{"formula": "Al3B3N5Sb", "sg": "Cm", "xc": "r²SCAN", "remark": "doubtful: the k-mesh, or the interpolation on it, may be too coarse", "DOS within ~0.4 eV of EF [states/eV per atom]": 0.138}
{"formula": "Al₆Ta₃Hf₂", "sg": "Cmmm", "xc": "optB88-vdW", "DOS within ~0.4 eV of EF [states/eV per atom]": 0.528}
{"formula": "ZnMn₃C₂", "sg": "P6₃/mmc", "case": "no spin", "xc": "HSE", "DOS within ~0.4 eV of EF [states/eV per atom]": 0.525, "energy referenced to the solution from a ferromagnetic initial guess [meV per Mn atom]": 1574}
{"formula": "Mn₂LaSi₂N", "sg": "Cmmm", "xc": "r²SCAN", "DOS within ~0.4 eV of EF [states/eV per atom]": 0.453, "maximum site-projected spin moment [Bohr magnetons]": 2.664}
{"formula": "Cr₂CuS₄", "sg": "I4₁/amd", "case": "+2% biaxial strain in the (001) plane", "xc": "optB88-vdW", "DOS within ~0.4 eV of EF [states/eV per atom]": 0.423, "spin polarization near the Fermi level [%]": 79.28, "maximum site-projected spin moment [Bohr magnetons]": 2.762}
{"formula": "PtNi6AgAl8", "sg": "Cmmm", "xc": "vdW-DF3-opt1", "DOS within ~0.4 eV of EF [states/eV per atom]": 0.368}
{"formula": "CdCoF5", "sg": "Immm", "case": "spins ferromagnetic", "xc": "BLYP+SOC", "DOS within ~0.4 eV of EF [states/eV per atom]": 0.492, "maximum site-projected spin moment [Bohr magnetons]": 2.727, "largest single-atom μ_orb (magnitude) [Bohr magnetons]": 0.121}
{"formula": "Al₇Cu₂Ni₃Co₂", "sg": "Amm2", "case": "-2% biaxial strain in the (010) plane", "xc": "GGA-PBEsol", "DOS within ~0.4 eV of EF [states/eV per atom]": 0.379, "E_strained − E_unstrained [meV/atom]": 11.16, "mean in-plane normal stress in the tension-positive convention [GPa]": -7.834}
{"formula": "Al₈Ni₂Nb", "sg": "Immm", "case": "+4.5% biaxial strain in the (100) plane, other dimensions held", "xc": "LDA", "remark": "doubtful: the average over energy may be far from the value at the Fermi level itself, and can even change the other way", "DOS within ~0.4 eV of EF [states/eV per atom]": 0.337}
{"formula": "TaNb2ZrS8", "sg": "P-6m2", "xc": "r²SCAN+D3(BJ)", "DOS within ~0.4 eV of EF [states/eV per atom]": 0.531}
{"formula": "Zn₄Ni₂ScY₅", "sg": "C2/m", "case": "+3% biaxial strain in the (001) plane, other dimensions held", "xc": "HSE12s", "DOS within ~0.4 eV of EF [states/eV per atom]": 0.573, "E_strained − E_unstrained [meV/atom]": 17.58, "mean in-plane normal stress in the tension-positive convention [GPa]": 4.150}
{"formula": "SnPdTi₆", "sg": "R-3", "xc": "r²SCAN+D3(BJ)", "DOS within ~0.4 eV of EF [states/eV per atom]": 1.101}
{"formula": "Pd₉MnTa₂", "sg": "I4/mmm", "case": "+2.4% uniaxial strain along [100], other dimensions held", "xc": "r²SCAN", "remark": "not the ground state", "DOS within ~0.4 eV of EF [states/eV per atom]": 0.507, "spin polarization near the Fermi level [%]": 7.11, "maximum site-projected spin moment [Bohr magnetons]": 4.453, "E_strained − E_unstrained [meV/atom]": 8.654, "σ (uniaxial, tension positive) [GPa]": 7.254}
{"formula": "LuAu3As2", "sg": "C2/m", "case": "at 10 GPa", "xc": "SG4", "DOS within ~0.4 eV of EF [states/eV per atom]": 0.231}
{"formula": "MoNbTi₂S₈", "sg": "Pmm2", "xc": "r²SCAN", "DOS within ~0.4 eV of EF [states/eV per atom]": 0.373}
{"formula": "Fe₃O₄", "sg": "Cmcm", "case": "at 5 GPa", "experiment": "Fe3O4 (Fd-3m) at ambient pressure: ordered moment 3.82 μB (for Fe, A site, polarized neutron diffraction)", "xc": "r²SCAN", "remark": "not the ground state", "DOS within ~0.4 eV of EF [states/eV per atom]": 0.323, "spin polarization near the Fermi level [%]": -91.50, "maximum site-projected spin moment [Bohr magnetons]": 4.041}